First-principles data

When the gas-phase reaction TaF4(NMe2) → TaHF4 + MeN=CH2 is calculated with transition-state theory on r²SCAN-D4//PBE0-D3(BJ) (remark: not checked against measurements; the saddle lies below the separated products), the log10 of the high-pressure-limit rate constant in s⁻¹ at 400 °C is -1.0.
When the gas-phase reaction Zr(NiPr2)(OMe)3 → ZrH(OMe)3 + iPrN=CMe2 is calculated with transition-state theory on ωB97M(2)//PBE0-D3(BJ) (remark: not checked against measurements; the saddle lies below the separated products), the log10 of the high-pressure-limit rate constant in s⁻¹ at 300 °C is -1.9 and the log10 of the high-pressure-limit rate constant in s⁻¹ at 400 °C is 0.3.